Computed values

formula	space group	method	elastic Debye temperature θD [K]
Ga3PAs2	C2/m, No. 12	DFT-PBEsol	282.0
Zr2SiGeO8	I-4m2, No. 119	MACE-MPA-0+D3(BJ) (machine-learned potential)	621.4
La4PSe2S	I4/mmm, No. 139	DFT-HSE06	299.5
CsKAl2Te4	C2, No. 5	PET-OMAD-S (machine-learned potential)	110.3
Co5Ni4CuAg2	Cm	EAM (force field)	309.3
HgZnCdSSe2	P1	Stillinger-Weber (force field)	241.5
MgBeZn2O4	I-42m, No. 121	DFT-PBEsol	545.1
WNi2Co	Ama2, No. 40	MACE-MPA-0 (machine-learned potential)	438.4
BaScAgSe3	P2_1/m, No. 11	PET-OMat-S+D3(BJ) (machine-learned potential)	228.2
TiSbTe	Immm, No. 71	DFT-PBEsol	327.6
Zr4TeSe3	Pmm2, No. 25	SevenNet-0 (machine-learned potential)	305.2
Zr2PtNi	Pmn2_1, No. 31	DFT-r2SCAN	261.9